{"formula": "tetragonal Au2PdSn", "sg": "P4/mmm", "xc": "r2SCAN meta-GGA", "states at the Fermi level per eV per atom of its element (Au 5d)": 0.12, "states at the Fermi level per eV per atom of its element (Pd 4d)": 0.37, "states at the Fermi level per eV per atom of its element (Sn 5s)": 0.15, "states at the Fermi level per eV per atom of its element (Sn 5p)": 0.56}